Simulation summary

Calculations on tetragonal SrZnSi3 [I4mm, No. 107] with HSE yield a V/N of 19.4 Å³ per atom.
Calculations on Ti3NbC2N2 [P4mm] (on the lattice of Ti3VC2N2) with r²SCAN (remark: doubtful) yield a ρ(300 K) of 19.3 μΩ·cm.
With PBEsol+DMFT, we obtain for B2 MnPd [Pm-3m, No. 221] ([110]–[001] shear strain: +1.8%) (remark: not the ground state) a largest lasting magnetic moment of any d shell in the paramagnetic regime of 3.976 μB and a largest equal-time local magnetic moment of any d shell of 4.051 μB.
Calculations on HfPt3S3Se5 [Pm] with HSE06+D3(BJ) yield a calculated VBM–CBM gap of 0.43 eV.
With AM05, we obtain for tetragonal zinc tantalate (ZnTa2O6) [P4_2/mnm, No. 136] an orientationally averaged electronic relative permittivity εr,∞ of 5.660, a zero-frequency electronic refractive index (directional average) of 2.379 and an optical anisotropy Δn (ne − no) of 0.083.
Calculations on tetragonal Na2HgSiS4 [I-42m, No. 121] (-4.5% [110] uniaxial strain) with optPBE-vdW yield a lowest Γ-point phonon frequency excluding acoustic modes (imaginary reported as negative) of 32.90 cm^-1.
Calculations on hexagonal CrSnO2 [P6_3/mmc, No. 194] with r²SCAN (remark: without LO-TO splitting) yield a highest Γ-point phonon frequency of 588 cm^-1.
Calculations on InGa3PAs3 [R3m] with r²SCAN yield a V/N of 23.5 Å³ per atom.